First-principles data

LAK on r2SCAN geometries run on low-density amorphous InGaZnO4 (5.53 g/cm³), Ga atom (bonded to 5 O; 3.60 Å from the defect) at interstitial H (charge -1; as H on metal; nearest metals Zn at 1.7 Å, In at 1.9 Å, Ga at 3.1 Å, Ga at 3.4 Å and Zn at 3.4 Å) (remark: such values missed their lab check; a learned potential made the glass; usually not the lowest form at this charge) finished: ⁷¹Ga quadrupole coupling constant (C_Q) = 8.3 MHz